Relaxed structures from a DFT study of C2H4 adsorbed on bare Cu2O(111)

They can include metastable forms and reference structures, such as a clean host or a free molecule. Learned potentials proposed many of the starting structures, and made any amorphous part.

A slab (C2Cu64H4O32), relaxed in r2SCAN+rVV10 with the first 48 atoms held:
102
Lattice="11.9648 0 0 -5.9824 10.3618 0 0 0 30" pbc="T T F"
O 3.5 1.739 5
O 9.482 1.739 5
O 0.509 6.92 5
O 6.491 6.92 5
Cu -1.04 2.603 5.627
Cu 4.942 2.603 5.627
Cu -4.031 7.784 5.627
Cu 1.951 7.784 5.627
Cu 3.378 0.077 5.687
Cu 9.361 0.077 5.687
Cu 2.124 2.662 5.716
Cu 8.107 2.662 5.716
Cu 0.387 5.258 5.687
Cu 6.369 5.258 5.687
Cu -0.867 7.843 5.716
Cu 5.116 7.843 5.716
O 0.505 3.472 6.111
O 6.487 3.472 6.111
O -2.486 8.653 6.111
O 3.496 8.653 6.111
Cu -2.011 4.684 6.224
Cu 3.971 4.684 6.224
Cu -5.002 9.865 6.224
Cu 0.98 9.865 6.224
O -0.15 0.395 7.472
O 5.833 0.395 7.472
O -3.141 5.576 7.472
O 2.841 5.576 7.472
Cu 0.05 3.676 7.914
Cu 6.032 3.676 7.914
Cu -2.941 8.857 7.914
Cu 3.041 8.857 7.914
Cu 1.334 1.229 8.211
Cu 4.325 1.218 8.158
Cu 7.316 1.229 8.211
Cu 10.307 1.218 8.158
Cu -1.658 6.41 8.211
Cu 1.334 6.399 8.158
Cu 4.325 6.41 8.211
Cu 7.316 6.399 8.158
Cu 2.772 3.872 8.253
Cu 8.754 3.872 8.253
Cu -0.219 9.053 8.253
Cu 5.763 9.053 8.253
O 2.842 2.11 8.836
O 8.824 2.11 8.836
O -0.149 7.291 8.836
O 5.833 7.291 8.836
O 5.714 3.907 9.736
O -3.285 8.939 9.74
O 2.722 9.122 9.727
O -0.181 3.634 9.756
Cu 1.252 4.691 10.293
Cu 7.313 4.676 10.297
Cu -1.782 9.91 10.262
Cu 5.693 2.196 10.44
Cu -1.648 4.517 10.447
Cu 4.222 4.804 10.369
Cu -3.173 7.2 10.382
Cu 2.709 7.4 10.411
Cu 1.225 10.002 10.375
Cu -0.185 1.929 10.504
Cu -4.759 9.746 10.53
Cu 4.242 9.87 10.501
Cu 2.812 1.846 10.659
Cu 8.649 2.147 10.657
Cu -0.21 7.019 10.659
Cu 5.62 7.287 10.661
O 5.672 0.45 11.017
O -3.109 5.465 11.031
O 2.699 5.655 10.996
O 11.738 0.245 11.302
Cu -0.603 9.582 12.422
O 2.889 1.492 12.484
O 8.488 2.22 12.494
Cu 2.526 4.484 12.467
O -0.205 6.678 12.489
O 5.404 7.294 12.5
Cu 7.798 5.482 12.601
Cu 8.466 0.391 12.772
Cu 10.228 2.764 12.779
Cu 7.138 7.83 12.849
Cu 3.844 8.243 12.765
Cu -3.063 10.04 12.842
Cu 1.363 2.431 12.914
Cu 4.177 2.742 12.899
Cu 6.944 3.15 12.884
Cu -0.023 4.885 12.872
Cu -1.764 7.554 12.947
Cu 1.099 7.926 12.852
Cu 5.407 5.505 12.951
Cu 11.127 0.264 13.097
O 2.367 9.065 13.412
O -0.141 3.205 13.519
O -3.251 8.378 13.534
O 5.428 3.828 13.598
C -5.938 10.329 14.928
H 0.841 0.702 15.004
H 6.331 9.288 14.965
C 10.692 0.339 15.073
H 3.931 9.964 15.238
H 10.442 1.375 15.281

A slab (C2Cu64H4O32), relaxed in r2SCAN+rVV10 with the first 48 atoms held:
102
Lattice="11.9648 0 0 -5.9824 10.3618 0 0 0 30" pbc="T T F"
O 3.5 1.739 5
O 9.482 1.739 5
O 0.509 6.92 5
O 6.491 6.92 5
Cu -1.04 2.603 5.627
Cu 4.942 2.603 5.627
Cu -4.031 7.784 5.627
Cu 1.951 7.784 5.627
Cu 3.378 0.077 5.687
Cu 9.361 0.077 5.687
Cu 2.124 2.662 5.716
Cu 8.107 2.662 5.716
Cu 0.387 5.258 5.687
Cu 6.369 5.258 5.687
Cu -0.867 7.843 5.716
Cu 5.116 7.843 5.716
O 0.505 3.472 6.111
O 6.487 3.472 6.111
O -2.486 8.653 6.111
O 3.496 8.653 6.111
Cu -2.011 4.684 6.224
Cu 3.971 4.684 6.224
Cu -5.002 9.865 6.224
Cu 0.98 9.865 6.224
O -0.15 0.395 7.472
O 5.833 0.395 7.472
O -3.141 5.576 7.472
O 2.841 5.576 7.472
Cu 0.05 3.676 7.914
Cu 6.032 3.676 7.914
Cu -2.941 8.857 7.914
Cu 3.041 8.857 7.914
Cu 1.334 1.229 8.211
Cu 4.325 1.218 8.158
Cu 7.316 1.229 8.211
Cu 10.307 1.218 8.158
Cu -1.658 6.41 8.211
Cu 1.334 6.399 8.158
Cu 4.325 6.41 8.211
Cu 7.316 6.399 8.158
Cu 2.772 3.872 8.253
Cu 8.754 3.872 8.253
Cu -0.219 9.053 8.253
Cu 5.763 9.053 8.253
O 2.842 2.11 8.836
O 8.824 2.11 8.836
O -0.149 7.291 8.836
O 5.833 7.291 8.836
O 5.714 3.897 9.739
O -3.292 8.941 9.739
O 2.731 9.124 9.729
O -0.181 3.644 9.754
Cu 1.251 4.697 10.298
Cu 7.31 4.669 10.304
Cu -1.783 9.903 10.26
Cu 5.699 2.184 10.44
Cu -1.651 4.523 10.446
Cu 4.223 4.798 10.368
Cu -3.179 7.202 10.378
Cu 2.708 7.399 10.402
Cu 1.229 9.996 10.376
Cu -0.195 1.945 10.513
Cu -4.761 9.759 10.523
Cu 4.243 9.879 10.518
Cu 2.824 1.849 10.658
Cu 8.692 2.13 10.664
Cu -0.239 7.021 10.657
Cu 5.615 7.268 10.659
O 5.673 0.438 11.017
O -3.115 5.469 11.029
O 2.702 5.659 10.994
O 11.745 0.261 11.309
Cu -0.628 9.588 12.434
O 2.914 1.492 12.479
O 8.549 2.184 12.503
Cu 2.549 4.482 12.463
O -0.265 6.69 12.486
O 5.374 7.265 12.496
Cu 7.809 5.485 12.608
Cu 8.474 0.354 12.769
Cu 10.276 2.753 12.804
Cu 3.817 8.227 12.752
Cu -3.081 10.044 12.844
Cu 1.392 2.433 12.911
Cu 4.211 2.736 12.89
Cu 7.003 3.122 12.875
Cu -0.022 4.904 12.869
Cu 5.413 5.474 12.944
Cu 7.094 7.824 12.878
Cu 1.057 7.913 12.852
Cu -1.821 7.567 12.955
Cu 11.254 0.009 13.116
O 2.336 9.034 13.411
O -0.096 3.227 13.523
O 5.484 3.798 13.586
O -3.303 8.394 13.558
C 0.106 0.288 14.978
H -4.93 10.115 14.997
H 0.142 1.365 15.106
C 4.895 9.97 15.064
H 4.878 8.889 15.169
H 9.946 0.117 15.289

A slab (C2Cu64H4O32), relaxed in r2SCAN+rVV10 with the first 48 atoms held:
102
Lattice="11.9648 0 0 -5.9824 10.3618 0 0 0 30" pbc="T T F"
O 3.5 1.739 5
O 9.482 1.739 5
O 0.509 6.92 5
O 6.491 6.92 5
Cu -1.04 2.603 5.627
Cu 4.942 2.603 5.627
Cu -4.031 7.784 5.627
Cu 1.951 7.784 5.627
Cu 3.378 0.077 5.687
Cu 9.361 0.077 5.687
Cu 2.124 2.662 5.716
Cu 8.107 2.662 5.716
Cu 0.387 5.258 5.687
Cu 6.369 5.258 5.687
Cu -0.867 7.843 5.716
Cu 5.116 7.843 5.716
O 0.505 3.472 6.111
O 6.487 3.472 6.111
O -2.486 8.653 6.111
O 3.496 8.653 6.111
Cu -2.011 4.684 6.224
Cu 3.971 4.684 6.224
Cu -5.002 9.865 6.224
Cu 0.98 9.865 6.224
O -0.15 0.395 7.472
O 5.833 0.395 7.472
O -3.141 5.576 7.472
O 2.841 5.576 7.472
Cu 0.05 3.676 7.914
Cu 6.032 3.676 7.914
Cu -2.941 8.857 7.914
Cu 3.041 8.857 7.914
Cu 1.334 1.229 8.211
Cu 4.325 1.218 8.158
Cu 7.316 1.229 8.211
Cu 10.307 1.218 8.158
Cu -1.658 6.41 8.211
Cu 1.334 6.399 8.158
Cu 4.325 6.41 8.211
Cu 7.316 6.399 8.158
Cu 2.772 3.872 8.253
Cu 8.754 3.872 8.253
Cu -0.219 9.053 8.253
Cu 5.763 9.053 8.253
O 2.842 2.11 8.836
O 8.824 2.11 8.836
O -0.149 7.291 8.836
O 5.833 7.291 8.836
O 5.759 3.831 9.741
O 2.764 8.968 9.739
O -3.299 9.064 9.727
O -0.25 3.677 9.753
Cu 1.266 4.624 10.277
Cu -1.708 4.662 10.322
Cu 7.254 4.765 10.329
Cu 1.258 9.915 10.275
Cu 5.75 2.11 10.43
Cu 4.26 4.658 10.447
Cu 2.78 7.234 10.402
Cu -3.215 7.34 10.412
Cu -1.784 9.924 10.359
Cu -0.268 1.976 10.512
Cu 4.255 9.76 10.519
Cu -4.783 9.865 10.527
Cu 8.708 1.819 10.659
Cu 2.743 2.035 10.664
Cu -0.277 6.998 10.656
Cu 5.832 7.187 10.663
O 5.723 0.369 11.027
O 2.733 5.503 11.049
O -3.169 5.593 10.993
O 11.661 0.292 11.313
Cu 0.001 9.385 12.335
Cu 8.735 4.323 12.39
O 8.54 1.372 12.466
O 2.684 1.988 12.509
O -0.424 6.548 12.466
O 5.897 7.089 12.5
Cu 2.002 4.838 12.666
Cu -4.513 8.055 12.747
Cu 2.784 0.167 12.787
Cu 7.167 2.545 12.836
Cu 4.258 2.921 12.765
Cu 5.964 5.26 12.763
Cu 4.179 7.727 12.761
Cu -1.734 7.774 12.847
Cu 2.448 9.914 12.814
Cu 10.014 2.355 12.977
Cu 1.054 2.639 13.024
Cu -0.479 4.798 13.021
Cu 1.143 7.382 12.969
Cu 5.978 10.171 13.113
O 5.815 3.582 13.398
O -3.036 8.852 13.428
O 2.616 8.248 13.511
O -0.522 3.147 13.742
H 4.158 10.052 14.947
C 11.148 0.094 14.977
C 6.251 9.61 15.039
H 6.108 8.534 15.083
H 11.252 1.156 15.175
H -4.726 9.969 15.307

A slab (C2Cu64H4O32), relaxed in r2SCAN+rVV10 with the first 48 atoms held:
102
Lattice="11.9648 0 0 -5.9824 10.3618 0 0 0 30" pbc="T T F"
O 3.5 1.739 5
O 9.482 1.739 5
O 0.509 6.92 5
O 6.491 6.92 5
Cu -1.04 2.603 5.627
Cu 4.942 2.603 5.627
Cu -4.031 7.784 5.627
Cu 1.951 7.784 5.627
Cu 3.378 0.077 5.687
Cu 9.361 0.077 5.687
Cu 2.124 2.662 5.716
Cu 8.107 2.662 5.716
Cu 0.387 5.258 5.687
Cu 6.369 5.258 5.687
Cu -0.867 7.843 5.716
Cu 5.116 7.843 5.716
O 0.505 3.472 6.111
O 6.487 3.472 6.111
O -2.486 8.653 6.111
O 3.496 8.653 6.111
Cu -2.011 4.684 6.224
Cu 3.971 4.684 6.224
Cu -5.002 9.865 6.224
Cu 0.98 9.865 6.224
O -0.15 0.395 7.472
O 5.833 0.395 7.472
O -3.141 5.576 7.472
O 2.841 5.576 7.472
Cu 0.05 3.676 7.914
Cu 6.032 3.676 7.914
Cu -2.941 8.857 7.914
Cu 3.041 8.857 7.914
Cu 1.334 1.229 8.211
Cu 4.325 1.218 8.158
Cu 7.316 1.229 8.211
Cu 10.307 1.218 8.158
Cu -1.658 6.41 8.211
Cu 1.334 6.399 8.158
Cu 4.325 6.41 8.211
Cu 7.316 6.399 8.158
Cu 2.772 3.872 8.253
Cu 8.754 3.872 8.253
Cu -0.219 9.053 8.253
Cu 5.763 9.053 8.253
O 2.842 2.11 8.836
O 8.824 2.11 8.836
O -0.149 7.291 8.836
O 5.833 7.291 8.836
O 5.588 4.005 9.697
O 2.632 9.019 9.726
O -0.175 3.78 9.752
O -3.184 8.981 9.755
Cu 7.213 4.708 10.269
Cu 4.228 9.825 10.251
Cu -1.712 9.983 10.297
Cu -0.156 2.033 10.369
Cu 5.621 2.307 10.429
Cu -1.679 4.626 10.421
Cu -3.156 7.232 10.363
Cu -4.689 9.809 10.439
Cu 1.194 9.994 10.384
Cu 1.253 4.703 10.511
Cu 4.115 4.841 10.475
Cu 2.608 7.346 10.534
Cu 2.751 1.981 10.66
Cu 8.546 2.245 10.658
Cu -0.283 7.145 10.662
Cu 5.573 7.451 10.656
O 11.726 0.294 10.999
O 5.718 0.574 11.037
O 8.762 5.487 10.985
O 2.65 5.655 11.298
Cu 10.501 0.698 12.38
Cu 7.637 5.944 12.43
O 2.706 1.859 12.5
O 8.202 2.493 12.475
O -0.413 7.027 12.504
O 5.252 7.752 12.468
Cu -0.796 10.016 12.607
Cu 1.112 2.761 12.766
Cu 9.935 2.994 12.847
Cu 4.042 3.101 12.775
Cu -0.374 5.202 12.766
Cu 0.912 8.271 12.842
Cu 3.7 8.693 12.823
Cu 2.739 0.058 12.891
Cu 8.176 0.705 12.94
Cu 6.732 3.538 12.851
Cu 5.292 5.963 12.909
Cu -1.964 7.924 12.944
Cu 6.978 8.24 12.891
Cu 2.346 5.128 13.094
O -0.405 3.51 13.407
O 5.218 4.271 13.508
O 2.172 9.367 13.525
O -3.416 8.764 13.591
C 2.442 6.067 14.916
H 1.629 6.787 14.939
H 3.445 6.477 14.995
C 2.21 4.719 15.072
H 1.207 4.338 15.235
H 3.036 4.049 15.287

A slab (C2Cu64H4O32), relaxed in r2SCAN+rVV10 with the first 48 atoms held:
102
Lattice="11.9648 0 0 -5.9824 10.3618 0 0 0 30" pbc="T T F"
O 3.5 1.739 5
O 9.482 1.739 5
O 0.509 6.92 5
O 6.491 6.92 5
Cu -1.04 2.603 5.627
Cu 4.942 2.603 5.627
Cu -4.031 7.784 5.627
Cu 1.951 7.784 5.627
Cu 3.378 0.077 5.687
Cu 9.361 0.077 5.687
Cu 2.124 2.662 5.716
Cu 8.107 2.662 5.716
Cu 0.387 5.258 5.687
Cu 6.369 5.258 5.687
Cu -0.867 7.843 5.716
Cu 5.116 7.843 5.716
O 0.505 3.472 6.111
O 6.487 3.472 6.111
O -2.486 8.653 6.111
O 3.496 8.653 6.111
Cu -2.011 4.684 6.224
Cu 3.971 4.684 6.224
Cu -5.002 9.865 6.224
Cu 0.98 9.865 6.224
O -0.15 0.395 7.472
O 5.833 0.395 7.472
O -3.141 5.576 7.472
O 2.841 5.576 7.472
Cu 0.05 3.676 7.914
Cu 6.032 3.676 7.914
Cu -2.941 8.857 7.914
Cu 3.041 8.857 7.914
Cu 1.334 1.229 8.211
Cu 4.325 1.218 8.158
Cu 7.316 1.229 8.211
Cu 10.307 1.218 8.158
Cu -1.658 6.41 8.211
Cu 1.334 6.399 8.158
Cu 4.325 6.41 8.211
Cu 7.316 6.399 8.158
Cu 2.772 3.872 8.253
Cu 8.754 3.872 8.253
Cu -0.219 9.053 8.253
Cu 5.763 9.053 8.253
O 2.842 2.11 8.836
O 8.824 2.11 8.836
O -0.149 7.291 8.836
O 5.833 7.291 8.836
O 5.713 3.909 9.736
O -3.285 8.94 9.74
O 2.722 9.123 9.727
O -0.18 3.635 9.756
Cu 1.253 4.691 10.295
Cu 7.313 4.678 10.297
Cu -1.782 9.911 10.263
Cu 5.693 2.198 10.439
Cu -1.646 4.519 10.447
Cu 4.221 4.805 10.369
Cu -3.173 7.202 10.382
Cu 2.709 7.402 10.412
Cu 1.225 10.002 10.375
Cu -0.184 1.931 10.504
Cu -4.759 9.748 10.53
Cu 4.242 9.871 10.5
Cu 2.812 1.849 10.66
Cu 8.65 2.151 10.658
Cu -0.207 7.022 10.66
Cu 5.62 7.29 10.661
O 5.672 0.452 11.016
O -3.108 5.467 11.03
O 2.699 5.657 10.996
O 11.738 0.246 11.302
Cu -0.6 9.588 12.424
O 2.889 1.496 12.485
O 8.489 2.227 12.494
Cu 2.528 4.489 12.47
O -0.2 6.684 12.49
O 5.405 7.298 12.501
Cu 7.797 5.487 12.599
Cu 8.467 0.397 12.774
Cu 10.229 2.769 12.78
Cu 7.14 7.835 12.849
Cu 3.847 8.248 12.766
Cu -3.06 10.044 12.841
Cu 1.364 2.436 12.916
Cu 4.177 2.747 12.9
Cu 6.945 3.155 12.885
Cu -0.02 4.891 12.872
Cu -1.76 7.559 12.947
Cu 1.103 7.933 12.853
Cu 5.407 5.509 12.952
Cu 11.13 0.274 13.097
O 2.371 9.072 13.414
O -0.139 3.211 13.52
O -3.249 8.382 13.533
O 5.428 3.832 13.598
C -5.94 10.311 14.925
H 0.865 0.654 15
H 6.293 9.259 14.96
C 10.703 0.364 15.075
H 3.919 10.014 15.242
H 10.487 1.408 15.281

A slab (C2Cu64H4O32), relaxed in r2SCAN+rVV10 with the first 48 atoms held:
102
Lattice="11.9648 0 0 -5.9824 10.3618 0 0 0 30" pbc="T T F"
O 3.5 1.739 5
O 9.482 1.739 5
O 0.509 6.92 5
O 6.491 6.92 5
Cu -1.04 2.603 5.627
Cu 4.942 2.603 5.627
Cu -4.031 7.784 5.627
Cu 1.951 7.784 5.627
Cu 3.378 0.077 5.687
Cu 9.361 0.077 5.687
Cu 2.124 2.662 5.716
Cu 8.107 2.662 5.716
Cu 0.387 5.258 5.687
Cu 6.369 5.258 5.687
Cu -0.867 7.843 5.716
Cu 5.116 7.843 5.716
O 0.505 3.472 6.111
O 6.487 3.472 6.111
O -2.486 8.653 6.111
O 3.496 8.653 6.111
Cu -2.011 4.684 6.224
Cu 3.971 4.684 6.224
Cu -5.002 9.865 6.224
Cu 0.98 9.865 6.224
O -0.15 0.395 7.472
O 5.833 0.395 7.472
O -3.141 5.576 7.472
O 2.841 5.576 7.472
Cu 0.05 3.676 7.914
Cu 6.032 3.676 7.914
Cu -2.941 8.857 7.914
Cu 3.041 8.857 7.914
Cu 1.334 1.229 8.211
Cu 4.325 1.218 8.158
Cu 7.316 1.229 8.211
Cu 10.307 1.218 8.158
Cu -1.658 6.41 8.211
Cu 1.334 6.399 8.158
Cu 4.325 6.41 8.211
Cu 7.316 6.399 8.158
Cu 2.772 3.872 8.253
Cu 8.754 3.872 8.253
Cu -0.219 9.053 8.253
Cu 5.763 9.053 8.253
O 2.842 2.11 8.836
O 8.824 2.11 8.836
O -0.149 7.291 8.836
O 5.833 7.291 8.836
O 5.623 3.838 9.725
O 2.598 9.184 9.697
O -0.194 3.801 9.755
O -3.164 8.963 9.753
Cu 7.219 4.645 10.251
Cu 1.279 4.802 10.298
Cu 4.222 9.889 10.27
Cu -0.165 2.051 10.363
Cu -1.699 4.629 10.439
Cu 4.185 4.812 10.383
Cu -3.148 7.215 10.369
Cu 2.63 7.486 10.431
Cu -4.67 9.806 10.421
Cu 5.6 2.165 10.533
Cu -1.735 9.885 10.513
Cu 1.126 10.022 10.475
Cu 2.708 1.964 10.662
Cu 8.564 2.271 10.655
Cu -0.24 7.163 10.66
Cu 5.554 7.423 10.658
O 11.754 0.306 10.984
O 8.734 5.477 11
O 2.726 5.753 11.038
O 5.644 0.475 11.299
Cu 10.632 0.762 12.431
Cu 7.51 5.874 12.384
O 2.574 1.845 12.504
O 8.242 2.572 12.467
O -0.288 7.043 12.5
O 5.21 7.665 12.475
Cu 2.193 4.835 12.608
Cu 2.618 0.02 12.768
Cu 3.899 3.086 12.847
Cu 6.689 3.509 12.826
Cu -1.88 7.946 12.771
Cu 6.942 8.17 12.846
Cu 1.055 8.279 12.774
Cu 3.742 8.715 12.849
Cu 8.285 0.78 12.903
Cu 1.024 2.743 12.945
Cu 9.969 3.058 12.89
Cu -0.254 5.242 12.891
Cu 5.184 5.878 12.941
Cu -0.655 10.312 13.093
O -3.401 8.69 13.408
O 5.161 4.179 13.53
O 2.229 9.451 13.504
O -0.426 3.586 13.591
C 5.532 0.868 14.92
H 4.803 1.672 14.949
H 6.574 1.165 14.998
C -0.822 9.913 15.071
H -1.857 9.634 15.236
H -0.071 9.158 15.281

A slab (C2Cu64H4O32), relaxed in r2SCAN+rVV10 with the first 48 atoms held:
102
Lattice="11.9648 0 0 -5.9824 10.3618 0 0 0 30" pbc="T T F"
O 3.5 1.739 5
O 9.482 1.739 5
O 0.509 6.92 5
O 6.491 6.92 5
Cu -1.04 2.603 5.627
Cu 4.942 2.603 5.627
Cu -4.031 7.784 5.627
Cu 1.951 7.784 5.627
Cu 3.378 0.077 5.687
Cu 9.361 0.077 5.687
Cu 2.124 2.662 5.716
Cu 8.107 2.662 5.716
Cu 0.387 5.258 5.687
Cu 6.369 5.258 5.687
Cu -0.867 7.843 5.716
Cu 5.116 7.843 5.716
O 0.505 3.472 6.111
O 6.487 3.472 6.111
O -2.486 8.653 6.111
O 3.496 8.653 6.111
Cu -2.011 4.684 6.224
Cu 3.971 4.684 6.224
Cu -5.002 9.865 6.224
Cu 0.98 9.865 6.224
O -0.15 0.395 7.472
O 5.833 0.395 7.472
O -3.141 5.576 7.472
O 2.841 5.576 7.472
Cu 0.05 3.676 7.914
Cu 6.032 3.676 7.914
Cu -2.941 8.857 7.914
Cu 3.041 8.857 7.914
Cu 1.334 1.229 8.211
Cu 4.325 1.218 8.158
Cu 7.316 1.229 8.211
Cu 10.307 1.218 8.158
Cu -1.658 6.41 8.211
Cu 1.334 6.399 8.158
Cu 4.325 6.41 8.211
Cu 7.316 6.399 8.158
Cu 2.772 3.872 8.253
Cu 8.754 3.872 8.253
Cu -0.219 9.053 8.253
Cu 5.763 9.053 8.253
O 2.842 2.11 8.836
O 8.824 2.11 8.836
O -0.149 7.291 8.836
O 5.833 7.291 8.836
O 5.713 3.907 9.737
O -3.286 8.939 9.74
O 2.724 9.123 9.727
O -0.18 3.635 9.756
Cu 1.253 4.692 10.294
Cu 7.312 4.676 10.298
Cu -1.782 9.91 10.262
Cu 5.693 2.195 10.44
Cu -1.647 4.518 10.447
Cu 4.221 4.804 10.369
Cu -3.174 7.201 10.381
Cu 2.709 7.401 10.411
Cu 1.226 10.001 10.375
Cu -0.183 1.932 10.505
Cu -4.759 9.747 10.53
Cu 4.243 9.872 10.503
Cu 2.814 1.848 10.659
Cu 8.653 2.147 10.658
Cu -0.213 7.021 10.659
Cu 5.62 7.288 10.661
O 5.673 0.449 11.017
O -3.109 5.465 11.03
O 2.699 5.657 10.996
O 11.74 0.248 11.303
Cu -0.604 9.584 12.423
O 2.893 1.495 12.484
O 8.493 2.217 12.495
Cu 2.53 4.489 12.469
O -0.21 6.681 12.489
O 5.403 7.295 12.5
Cu 7.799 5.484 12.601
Cu 8.469 0.387 12.775
Cu 10.232 2.766 12.78
Cu 3.844 8.244 12.765
Cu -3.062 10.043 12.843
Cu 1.367 2.436 12.911
Cu 4.181 2.745 12.899
Cu 6.95 3.148 12.884
Cu -0.022 4.888 12.871
Cu -1.768 7.557 12.949
Cu 7.136 7.832 12.852
Cu 1.097 7.925 12.852
Cu 5.408 5.505 12.951
Cu 11.128 0.252 13.097
O 2.365 9.062 13.413
O -0.136 3.208 13.518
O -3.254 8.383 13.537
O 5.434 3.829 13.597
C 0.065 0.016 14.928
H 0.813 0.799 15.005
H 6.416 9.357 14.964
C 10.691 0.306 15.073
H 3.976 9.886 15.239
H 10.376 1.324 15.279
